Simulation summary

| Compound | Symmetry | Case | Method | Remark | Result |
|---|---|---|---|---|---|
| MgHg2Se2S | P1 | - | B3PW91 | - | theoretical energy band gap 1.32 eV |
| WTi2VC4 (11-20) | No. 160 | 6.0 Å thick layer | HSE12s | - | theoretical energy band gap 0.00 eV |
| Sr2IrCuO6 | No. 87 | manganese at the copper position, 1 in every 5 substituted | PBEsol | not the ground state | energy of substitution -3.24 eV |
| LaZnRhGe2 | No. 119 | - | PET-OMat-S (machine-learned potential) | - | polycrystalline shear modulus in the Voigt-Reuss-Hill approximation 42.84 GPa; aggregate Young's modulus Y (VRH) 111.9 GPa; elastic stiffness constant C11 148.7 GPa; elastic stiffness constant C12 62.02 GPa; elastic stiffness constant C13 75.59 GPa; elastic stiffness constant C33 144.4 GPa |